| compound | system | method | interatomic distance from molybdenum to the nitrogen atom of the leaving ligand in the reactant [Å] | Σ(Wiberg-Mayer bond orders) to the leaving ligand | k_rel (relaxed force constant) of the bond undergoing dissociation [N/m] | Bader charge of the leaving ligand in the reactant [e] | electronic dissociation energy to frozen fragments [kJ mol⁻¹] |
|---|---|---|---|---|---|---|---|
| gas-phase reaction MoCl5(NCMe) → MoCl5 + MeCN | NCMe: acetonitrile | PBE0-D3(BJ) | 2.219 | 0.33 | 98 | 0.09 | 111 |
| gas-phase reaction Mo(NtBu)2(NMe2)2 → Mo(NtBu)2(NMe2) + NMe2 | - | PBE0-D3(BJ) | 1.960 | 0.86 | 337 | -0.46 | 332 |